Simulation summary

We ran r²SCAN on orthorhombic Ba2SrO3 (space group Cmcm) and found that its volume per atom is 19.3 A^3/atom.